DFT results

r2SCAN with semicore states gives an O atom (bonded to 1 In, 1 Ga and 1 Zn at 1.79 to 2.11 Å) in amorphous 5:1:6 indium-gallium-zinc oxide (pristine, quenched model 2) (remark: such values missed their lab check; a learned potential made the glass) a quadrupole coupling C_Q of ¹⁷O of 3.19 MHz.

HSE06 on r2SCAN geometries predicts that an O atom (bonded to 1 In and 3 Zn; 3.04 Å from the defect) at interstitial H (charge +1; as a hydroxyl; nearest metals Ga at 2.4 Å, Zn at 2.4 Å, Zn at 2.6 Å, Zn at 2.9 Å and Zn at 3.2 Å) in a-InGaZnO4 obtained at a quenching rate of 270 K ps⁻¹ (remark: such values missed their lab check; a learned potential made the glass) has a quadrupole coupling C_Q of ¹⁷O of 1.13 MHz.

HSE06 on r2SCAN geometries predicts that an O atom (bonded to 1 Ga and 3 Zn; 3.69 Å from the defect) at interstitial H (charge -1; as a hydroxyl; nearest metals Ga at 2.3 Å, Zn at 2.4 Å, Zn at 2.7 Å, Zn at 2.8 Å and In at 3.0 Å) in amorphous In-Ga-Zn oxide (In:Ga:Zn = 1:3:6) (remark: such values missed their lab check; a learned potential made the glass; metals trap two of the electrons, and in HSE06 such forms are almost never as stable as charge +1) has a quadrupole coupling C_Q of ¹⁷O of -1.59 MHz.

r2SCAN meta-GGA gives an O atom (bonded to 1 In and 3 Zn; 3.96 Å from the defect) at an O vacancy (charge 0; the missing O was bonded to 1 In and 3 Zn; nearest metals In at 1.7 Å, Zn at 1.8 Å, Zn at 1.9 Å, Zn at 2.3 Å and Zn at 3.4 Å) in non-crystalline In-Zn oxide of metal composition In:Zn = 1:3 (remark: such values missed their lab check; a learned potential made the glass) a quadrupole coupling C_Q of ¹⁷O of 1.52 MHz and a field-gradient asymmetry η of 0.41.

r2SCAN meta-GGA predicts that an O atom (bonded to 4 Zn at 1.89 to 2.10 Å) in non-crystalline Ga-Zn oxide of metal composition Ga:Zn = 1:5 (pristine, quenched model 1) (remark: such values missed their lab check; a learned potential made the glass; the sign means little, as η is near 1) has a quadrupole coupling C_Q of ¹⁷O of -2.51 MHz and a field-gradient asymmetry η of 0.98.

r2SCAN meta-GGA predicts that an O atom (bonded to 4 Zn; 3.67 Å from the defect) at an O vacancy (charge +2; the missing O was bonded to 3 In and 1 Zn; nearest metals Zn at 2.1 Å, In at 2.4 Å, In at 2.6 Å, In at 2.7 Å and Zn at 2.8 Å) in amorphous In-Zn oxide (In:Zn = 1:1) (remark: such values missed their lab check; a learned potential made the glass; the sign means little, as η is near 1) has a quadrupole coupling C_Q of ¹⁷O of -2.33 MHz and a field-gradient asymmetry η of 0.98.

r2SCAN meta-GGA predicts that an O atom (bonded to 4 Zn; 2.66 Å from the defect) at interstitial H (charge -1; as H on metal; nearest metals Ga at 1.6 Å, Zn at 2.1 Å, In at 3.1 Å, Zn at 3.2 Å and In at 3.3 Å) in amorphous 3:1:2 indium-gallium-zinc oxide (remark: such values missed their lab check; a learned potential made the glass; usually not the lowest form at this charge; includes a lasting rearrangement of the glass) has a quadrupole coupling C_Q of ¹⁷O of -0.95 MHz and a field-gradient asymmetry η of 0.70.

LAK on r2SCAN geometries gives an O atom (bonded to 2 In and 1 Ga at 1.87 to 2.25 Å) in amorphous 2:1:1 indium-gallium-zinc oxide (pristine, quenched model 4) (remark: such values missed their lab check; a learned potential made the glass) a quadrupole coupling C_Q of ¹⁷O of 4.38 MHz.

LAK on r2SCAN geometries gives an O atom (bonded to 3 In and 1 Zn at 1.91 to 2.25 Å) in amorphous 1:1:2 indium-gallium-zinc oxide (pristine, quenched model 5) (remark: such values missed their lab check; a learned potential made the glass) a quadrupole coupling C_Q of ¹⁷O of -0.77 MHz.

LAK on r2SCAN geometries gives an O atom (of a hydroxyl; neighbours Ga at 2.07 Å (which has 5 O), In at 2.24 Å (6 O), In at 2.26 Å (6 O); H at 0.978 Å; 0.98 Å from the defect) at interstitial H (charge +1; as a hydroxyl; nearest metals In at 2.4 Å, Ga at 2.5 Å, In at 2.6 Å, Ga at 3.0 Å and Ga at 3.4 Å) in non-crystalline In-Ga oxide of metal composition In:Ga = 1:5 (remark: such values missed their lab check; a learned potential made the glass) a quadrupole coupling C_Q of ¹⁷O of -5.58 MHz and a field-gradient asymmetry η of 0.19.

HSE06 on r2SCAN geometries predicts that an O atom (bonded to 3 In at 2.06 to 2.11 Å) in amorphous In-Ga-Zn oxide (In:Ga:Zn = 1:2:1) (defect-free, quenched sample 1) (remark: such values missed their lab check; a learned potential made the glass) has a quadrupole coupling C_Q of ¹⁷O of 6.04 MHz.

LAK on r2SCAN geometries predicts that an O atom (bonded to 1 Ga and 3 Zn at 1.87 to 2.43 Å) in amorphous In-Ga-Zn oxide (In:Ga:Zn = 1:3:2) (defect-free, quenched sample 7) (remark: such values missed their lab check; a learned potential made the glass) has a quadrupole coupling C_Q of ¹⁷O of 2.65 MHz.

r2SCAN meta-GGA predicts that an O atom (bonded to 4 In at 2.14 to 2.45 Å) in amorphous In-Ga-Zn oxide (In:Ga:Zn = 5:1:3) (defect-free, quenched sample 4) (remark: such values missed their lab check; a learned potential made the glass; the sign means little, as η is near 1) has a quadrupole coupling C_Q of ¹⁷O of 2.44 MHz and a field-gradient asymmetry η of 0.98.

r2SCAN meta-GGA predicts that an O atom (bonded to 1 In and 2 Ga; 2.66 Å from the defect) at interstitial H (charge -1; as a hydroxyl; nearest metals Ga at 2.4 Å, In at 2.4 Å, Ga at 2.6 Å, Ga at 2.7 Å and Ga at 3.3 Å) in amorphous 1:4:1 indium-gallium-zinc oxide (remark: such values missed their lab check; a learned potential made the glass; metals trap two of the electrons, and in HSE06 such forms are almost never as stable as charge +1; includes a lasting rearrangement of the glass) has a quadrupole coupling C_Q of ¹⁷O of 6.03 MHz and a field-gradient asymmetry η of 0.35.

r2SCAN meta-GGA predicts that an O atom (bonded to 1 In and 3 Zn; 3.38 Å from the defect) at an O vacancy (charge +2; the missing O was bonded to 3 In and 1 Zn; nearest metals In at 2.3 Å, Zn at 2.5 Å, In at 2.7 Å, In at 3.2 Å and In at 3.3 Å) in non-crystalline In-Zn oxide of metal composition In:Zn = 1:2 (remark: such values missed their lab check; a learned potential made the glass) has a quadrupole coupling C_Q of ¹⁷O of -1.86 MHz and a field-gradient asymmetry η of 0.59.

HSE06 on r2SCAN geometries gives an O atom (bonded to 1 In, 2 Ga and 1 Zn at 1.87 to 2.24 Å) in amorphous 2:2:1 indium-gallium-zinc oxide (pristine, quenched model 3) (remark: such values missed their lab check; a learned potential made the glass) a quadrupole coupling C_Q of ¹⁷O of 3.60 MHz.